{"compound": "Al7P2As3Bi2", "space_group": "R3m", "system": "+1.6% biaxial strain in the (0001) plane", "method": "DFT (r2SCAN)", "volume per atom [Å^3/atom]": 25.1}
{"compound": "Hf2AlO", "space_group": "P63/mmc, no. 194", "method": "GAM", "volume per atom [Å^3/atom]": 15.5}
{"compound": "Sr2CdSb2", "space_group": "Cmc21, no. 36", "method": "DFT-PBEsol", "volume per atom [Å^3/atom]": 32.7}
{"compound": "Ru4NiCu3Al8", "space_group": "Amm2", "system": "+0.5% biaxial strain in the (010) plane", "method": "DFT (r2SCAN)", "volume per atom [Å^3/atom]": 13.1}
{"compound": "Ti3VN4", "space_group": "Cmmm", "system": "-1.5% biaxial strain in the (001) plane", "method": "rMS-RPBEl", "volume per atom [Å^3/atom]": 9.2}
{"compound": "VCoNiSi3", "space_group": "R3m, no. 160", "system": "uniaxial strain ∥ [1-100]: +2.25%", "method": "DFT (r2SCAN)", "volume per atom [Å^3/atom]": 13.1}
{"compound": "Y2ScIrIn3Sn2", "space_group": "Amm2, no. 38", "method": "SevenNet-0 (machine-learned potential)", "remark": "doubtful: it relaxed to a cell whose proportions differ from the given one's by over 8%", "volume per atom [Å^3/atom]": 24.5}
{"compound": "SrNbB4", "space_group": "P6/mmm, no. 191", "method": "PET-OMat-S (machine-learned potential)", "volume per atom [Å^3/atom]": 11.3}
{"compound": "ZrW2S8", "space_group": "P-3m1, no. 164", "method": "vdW-DF2", "volume per atom [Å^3/atom]": 28.4}
{"compound": "PtPdAuGa", "space_group": "P4mm", "method": "HSEsol", "volume per atom [Å^3/atom]": 14.9}
{"compound": "AlAu3O6", "space_group": "C2/m, no. 12", "system": "uniaxial strain ∥ [010]: +0.5%", "method": "hybrid DFT (HSE06)", "remark": "doubtful: two programs disagree under PBEsol", "volume per atom [Å^3/atom]": 12.3}
{"compound": "In2Ga2AsSb3", "space_group": "R-3m", "method": "r2SCAN-L", "volume per atom [Å^3/atom]": 24.9}
{"compound": "Y3NbO7", "space_group": "Cmcm, no. 63", "system": "+2.4% biaxial strain parallel to (001)", "method": "hybrid DFT (HSE06)", "volume per atom [Å^3/atom]": 13.4}
{"compound": "Ca2ScCu4Ge3", "space_group": "P-4m2, no. 115", "method": "DFT-PBEsol", "volume per atom [Å^3/atom]": 17.6}
{"compound": "MnFe3Ni12", "space_group": "P4/mmm", "method": "MEAM (force field)", "volume per atom [Å^3/atom]": 11.2}
{"compound": "Ti5CrMn6", "space_group": "Immm, no. 71", "method": "DFT (r2SCAN)", "volume per atom [Å^3/atom]": 12.6}
{"compound": "BaSrAu3", "space_group": "Amm2, no. 38", "method": "DFT-PBEsol", "volume per atom [Å^3/atom]": 27.9}
{"compound": "VCoGe", "space_group": "P4/nmm", "method": "PET-OMat-S (machine-learned potential)", "volume per atom [Å^3/atom]": 14.7}
{"compound": "Nb3V", "space_group": "Cmcm, no. 63", "method": "DFT (r2SCAN)", "volume per atom [Å^3/atom]": 16.9}
{"compound": "BaNi2Si", "space_group": "R3m, no. 160", "method": "r2SCAN+rVV10", "volume per atom [Å^3/atom]": 19.9}
{"compound": "Zr3TiAs4", "space_group": "P3m1", "method": "rSCAN", "volume per atom [Å^3/atom]": 19.6}
{"compound": "K5CuO2Te", "space_group": "P4/mmm", "method": "DFT (r2SCAN)", "volume per atom [Å^3/atom]": 28.8}
{"compound": "NiTaF6", "space_group": "I4/mmm, no. 139", "method": "DFT-PBEsol", "volume per atom [Å^3/atom]": 16.3}
{"compound": "Sn2GeTe3", "space_group": "C2/c, no. 15", "method": "CHGNet 0.3.0 (machine-learned potential)", "volume per atom [Å^3/atom]": 31.3}